{"compound": "(-111) face of bare monoclinic ZrO₂", "system": "ordered monolayer of the alcohol C4H10O (R-OH → RO* + H*, R = butyl, H* on a surface anion)", "method": "BEEF-vdW on rev-vdW-DF2 geometries", "remark": "this kind of calculation missed its lab check; at one density or more, protons moved, so the layer isn't quite the equation's product", "packing density with the lower energy per molecule (2.25 vs. 4.51) [molecules/nm²]": 2.25}